{"compound": "MnVAs", "space_group": "P4/nmm, #129", "method": "r2SCAN", "log moment slope with log volume": 0.65, "hydrostatic bulk modulus [GPa]": 113}
{"compound": "NiCo2Ca4C5", "space_group": "C2/m, #12", "method": "r2SCAN", "log moment slope with log volume": 3.01, "hydrostatic bulk modulus [GPa]": 84.6}
{"compound": "AuPdBa4", "space_group": "C2/c, #15", "method": "r2SCAN+rVV10", "log moment slope with log volume": -1.93, "hydrostatic bulk modulus [GPa]": 13.4}
{"compound": "AlCoFe4", "space_group": "P4/mmm, #123", "method": "r2SCAN", "log moment slope with log volume": 0.61, "hydrostatic bulk modulus [GPa]": 166}